When PbGe(PO4)2 [C2/m] is calculated with HSE06 hybrid DFT, the calculated VBM–CBM gap is 6.12 eV. When Ca2Mg(PO4)2·2H2O [P-1] is calculated with r²SCAN + SOC, the VB spin splitting is 0.00 meV, the valence-band linear Rashba/Dresselhaus spin-splitting coefficient is 0.00 eV Å, the conduction-band spin splitting is 0.00 meV and the coefficient α of the linear-in-k spin splitting in the conduction band is 0.00 eV Å. When Y2Zr2O5Se2 [I4/mmm] is calculated with r2SCAN meta-GGA, the n-type DOS effective mass is 1.6 mₑ, the CB effective density of states at room temperature is 5.1e+19 cm^-3, the spacing of the two lowest CBs is 0.02 eV, the hole effective mass is 0.73 mₑ, the m*_DOS,h is 2.2 mₑ and the hole effective density of states (Nv) at room temperature is 8.2e+19 cm^-3. We ran r2SCAN meta-GGA on Nb2Ru3Ga intermetallic [Cmmm] and found that its interband contribution to ε2 at 3 eV is 29 and its interband contribution to ε2 at 5 eV is 15. When Nb2Cr4Ga3C3 (niobium chromium gallium carbide) [C2/c] is calculated with r2SCAN meta-GGA, the Ga 4p PDOS per atom integrated over occupied states is 2.3, the occupied Ga 4p band centre relative to EF is -3.91 eV, the C 2p PDOS per atom integrated over occupied states is 3.2 and the occupied C 2p band centre relative to EF is -4.98 eV. We ran r²SCAN+rVV10 on C2H10AlB5N2O10 [Pc] and found that its hole effective mass along a* is 32 mₑ. We ran r²SCAN+U on FeBrO2 [P2/c] and found that its net spin moment is 0.00 μB per atom. When KTlMoCl6 (potassium thallium molybdenum chloride) [P-31c] is calculated with HSE06 hybrid DFT, the magnitude of the largest Mo magnetic moment within atomic spheres is 1.39 Bohr magnetons.